PbSO3 in P21/m, (010) surface, 10.6 Å film by r²SCAN -> electron affinity 2.85 eV
KNaAu2Se2 in Amm2, No. 38, neutral antisite Au on the K sublattice, 24-atom cell, from the pure elements by r²SCAN -> E_f 2.35 eV
Mg3ZnO4 in Imm2, Cd substituting for Zn, 1 in 4 by r2SCAN+D4 -> substitution energy E_sub 1.36 eV
Cd2ZnS2Te in P3m1, No. 156, (11-20) slab, 10.4 Å film by r2SCAN+D3(BJ) -> ionization energy 5.42 eV